Calculations on gaseous Cr(CO)4(NMe3) (name: tetracarbonyl(trimethylamine)chromium) with PBE0-D3(BJ)//ωB97X-D3(BJ) (remark: not checked against measurements) yield an E(neutral) − E(anion) with both at the neutral equilibrium geometry of 0.90 eV, an adiabatic electron affinity (EA_a) of 1.23 eV and a VDE (anion) of 1.62 eV.